DFT results

ScCoP (space group #62), (001) slab, terminated by Sc over P
functional: r²SCAN
m_loc of the uppermost Co sites: 1.50 Bohr magnetons

orthorhombic YFO, (100) slab, terminated by 2 O over Y
functional: r2SCAN+U
m_loc of the uppermost Fe sites: 3.77 Bohr magnetons

MnInAlSe4 (space group I-4), (001) surface, ending in half a plane of Al over 2 Se
functional: r2SCAN+rVV10
m_loc of the uppermost Mn sites: 4.15 Bohr magnetons

Co3CdN (space group #221), (110) slab, terminated by half a plane of Co over CoCdN
functional: r²SCAN
m_loc of the uppermost Co sites: 1.85 Bohr magnetons